Task: estimate the r2SCAN+rVV10 with HSE06 band edges result for R-3m GeSb2Te4(0001) on P4/mbm RbAlF4(001).
Answer: hole barrier from GeSb2Te4 into RbAlF4 3.02 eV

Q: What does r2SCAN+rVV10 give for the Au (001)/C40-structured VSi2 (11−21) interface?
A: The work of separation W_sep is 2.63 J/m^2, the adhesion energy W_ad (capped at twice the metal's surface energy) is 2.63 J/m^2, the wetting angle is 28 ° and the interfacial spacing d is 1.87 Å.

Task: estimate the r2SCAN+rVV10 result for the Ni (111)/thortveitite-structured Y2Si2O7 (110) interface (remark: this method failed a lab check: a work of adhesion's change between two substrates).
Answer: work of separation W_sep 1.21 J/m^2, adhesion energy W_ad (capped at twice the metal's surface energy) 1.21 J/m^2 and wetting angle 121 °

Q: What does r2SCAN+rVV10 give for P-3m1 MgAl2C2 (0001) with a Pna2_1 ZnCl2 (110) overlayer?
A: The work of separation W_sep is 0.80 J/m^2, the minimum interfacial distance is 1.99 Å and the interface dipole barrier is 1.69 eV.

Q: What does r2SCAN+rVV10 give for P-3m1 HfS2 (0001) with a Pm-3m LaZn (111) overlayer (remark: this method failed a lab check: work of separation)?
A: The work of separation W_sep is 1.52 J/m^2.

Task: estimate the dielectric-dependent PBE0 result for amorphous Ga0.7Ta0.3O1.8 on InP (remark: a learned potential made the glass; this method failed its lab check).
Answer: computed gate dielectric bandgap 5.654 eV

Q: What does r2SCAN+rVV10 with HSE06 band edges give for an I4/mmm Ba2ZrO4 (001)/F-43m GaAs (110) stack?
A: The hole barrier from Ba2ZrO4 into GaAs is -1.92 eV and the electron barrier from GaAs into Ba2ZrO4 is 1.39 eV.

Task: estimate the r²SCAN result for the YPd3–Ge (001) interface.
Answer: interface energy per unit area 0.15 J/m^2

Task: estimate the HSE06+SOC result for the In0.0625Al0.9375As0.0625P0.9375/Al0.6875Ga0.3125As0.375P0.625 interface, (001) orientation, at the in-plane lattice constant of GaP.
Answer: electron barrier from In0.0625Al0.9375As0.0625P0.9375 into Al0.6875Ga0.3125As0.375P0.625 0.182 eV, hole barrier from In0.0625Al0.9375As0.0625P0.9375 into Al0.6875Ga0.3125As0.375P0.625 -0.388 eV, computed E_g(In0.0625Al0.9375As0.0625P0.9375) 2.100 eV and computed E_g(Al0.6875Ga0.3125As0.375P0.625) 1.894 eV

Q: What does dielectric-dependent PBE0 give for an a-Si0.6Al0.4O1.8/4H-SiC stack (remark: a learned potential made the glass)?
A: The computed gate dielectric bandgap is 8.708 eV.

Task: estimate the r2SCAN+rVV10 result for Fm-3m Ag (111) with an I-42m Zr3GeO8 (101) overlayer (remark: this method missed its lab check).
Answer: bulk-crystal DC dielectric constant of the film material in the thickness direction 24.4 and bulk electronic dielectric constant of the film material normal to the interface 4.86

Q: What does HSE06+SOC give for the Ga0.1875In0.8125P/InP0.75As0.25 interface, (001) orientation, at the in-plane lattice constant of InP?
A: The electron barrier from Ga0.1875In0.8125P into InP0.75As0.25 is -0.175 eV, the hole barrier from Ga0.1875In0.8125P into InP0.75As0.25 is -0.100 eV, the computed E_g(Ga0.1875In0.8125P) is 1.368 eV and the computed E_g(InP0.75As0.25) is 1.094 eV.

Task: estimate the HSE result for substitutional In on the Si site at the C49-TiSi2(021)/Si(110) interface (1.19×10¹⁴ per cm²) (remark: the contact is strongly strained; the reference site may not be converged; a lone dopant may differ; an idealized interface; the same calculation in r2SCAN failed its lab check).
Answer: solute segregation energy ΔE_seg referenced to a bulk-like site in Si -1.72 eV, impurity segregation energy at the interface with respect to the C49-TiSi2 bulk -1.16 eV and dopant partition energy in C49-TiSi2 relative to the interior of silicon -0.56 eV

Task: estimate the r2SCAN+rVV10 with HSE06 band edges result for Cmcm ZrGe2(021) on P213 ZrOS(110) (remark: this method failed a lab check: a barrier's change between two metals on one substrate).
Answer: barrier height Φ_Bn 1.00 eV and barrier height Φ_Bp 2.48 eV

Task: estimate the r2SCAN+rVV10 with HSE06 band edges result for an I-42m Cu2ZnGeSe4 (001)/P4_2/mbc PdSe (001) stack.
Answer: hole barrier from Cu2ZnGeSe4 into PdSe 0.23 eV and electron barrier from PdSe into Cu2ZnGeSe4 0.12 eV

Task: estimate the r²SCAN result for S substituting for N at the In0.25Ga0.75N/GaN(0001) heterointerface (2.85×10¹⁴ per cm²).
Answer: segregation energy from bulk GaN -0.49 eV, segregation energy from bulk In0.25Ga0.75N -0.14 eV and E(dopant in In0.25Ga0.75N) − E(dopant in GaN) -0.35 eV

Q: What does r2SCAN+rVV10 give for F-43m ZnTe (100) with an I-42d CuAlTe2 (001) overlayer, coincidence cell 2?
A: The ideal work of separation is 1.69 J/m^2, the minimum distance across the interface is 2.57 Å and the interface dipole potential step is -0.04 eV.

Q: What does r2SCAN with HSE06 band edges give for a Mo gate electrode on a-HfO2 (remark: a learned potential made the glass; doubtful)?
A: The barrier height Φ_Bp is 3.884 eV.

Q: What does r2SCAN+rVV10 with HSE06 band edges give for P21/m PbTi3O7(001) on P63/mmc WS2(0001)?
A: The hole barrier from PbTi3O7 into WS2 is -0.85 eV and the electron barrier from WS2 into PbTi3O7 is 0.93 eV.

Q: What does r2SCAN+rVV10 give for Fm-3m ZrO2 (110) with a C2/m CuAl (11-2) overlayer?
A: The minimum interfacial distance is 1.81 Å and the interface dipole barrier is 2.48 eV.

Task: estimate the r2SCAN+rVV10 result for F-43m CdTe (110) with an Im-3m Ta (110) overlayer (remark: this method failed a lab check: work of separation).
Answer: work of separation W_sep 1.97 J/m^2

Q: What does r2SCAN+rVV10 give for TiN(001) on CoSi(110) (FeSi structure)?
A: The work of separation W_sep is 1.62 J/m^2, the adhesion energy W_ad (capped at twice the metal's surface energy) is 1.62 J/m^2, the wetting angle is 95 ° and the interfacial spacing d is 1.79 Å.

Task: estimate the r2SCAN+rVV10 result for Ia-3 Dy2O3 (110) with an Im-3m Na (110) overlayer.
Answer: minimum interfacial distance 2.19 Å and interface dipole barrier 1.12 eV

Task: estimate the r2SCAN+rVV10 result for the Cu3Au (111)/Hf-terminated orthorhombic perovskite-structured SrHfO3 (010) interface.
Answer: interfacial spacing d 2.12 Å

Q: What does r²SCAN give for a crystalline Ni3Rh gate electrode on a-ZrO2, interfacial oxygen 4.5 nm⁻² (remark: a learned potential made the glass; this method failed its lab check)?
A: The effective workfunction Φ_eff is 5.274 eV.

Task: estimate the r²SCAN result for the TaCr2–AlGaN2 (000-1) interface.
Answer: interface energy per unit area 1.54 J/m^2

Task: estimate the r2SCAN+rVV10 result for I-42d CuInTe2 (110) with a Pm-3n Nb3Te (110) overlayer (remark: this method failed a lab check: work of separation).
Answer: work of separation W_sep 2.64 J/m^2

Task: estimate the r²SCAN result for the ScNi5–BeTe (001) interface.
Answer: interface energy per unit area 0.18 J/m^2

Task: estimate the r2SCAN+rVV10 with HSE06 band edges result for P-4m2 Ga2AsP (100) [zincblende (110)] with a P6/mmm TaB2 (0001) overlayer (remark: this method failed a lab check: a barrier's change between two metals on one substrate).
Answer: barrier height Φ_Bn 0.78 eV and barrier height Φ_Bp 0.98 eV

Q: What does HSE06+SOC give for the GaSb/Mg0.0625Zn0.9375Te interface, (110) orientation, at the in-plane lattice constant of GaSb?
A: The hole barrier from GaSb into Mg0.0625Zn0.9375Te is 0.852 eV, the computed E_g(GaSb) is 0.593 eV and the computed E_g(Mg0.0625Zn0.9375Te) is 1.993 eV.

Q: What does r²SCAN give for O_N at the Pt(311)/GaN(10-10) interface (2.02×10¹⁴ per cm²) (remark: a lone dopant may differ; an idealized interface; this method failed its lab check on Si and Ge)?
A: The E_rel (N site, GaN interior, main interface site = 0) is 1.72 eV, the energy at the N site in the sixth atomic layer of GaN relative to the main interface site is 1.26 eV, the E(N site, GaN atomic layer 3) − E(main interface site) is 0.51 eV, the energy for N-site substitution in the second GaN atomic layer with respect to the main interfacial site is 0.00 eV and the E(N site, 1st atomic layer of GaN) − E(main interface site) is 0.17 eV.

Task: estimate the r2SCAN+rVV10 result for Fm-3m Rh(111) on Fm-3m PtSn2(111).
Answer: work of separation W_sep 2.71 J/m^2, minimum interfacial distance 2.64 Å and contact potential difference 0.95 eV